DFT results

## TiSi [Pnma], N migration by the interstitial mechanism
r2SCAN+rVV10 on rescaled r2SCAN geometries results
remark: not checked against measurements
migration energy E_m along [010] excluding zero-point energy: 1.01 eV
energy barrier for [010] diffusion with zero-point vibrational energy from r2SCAN: 1.01 eV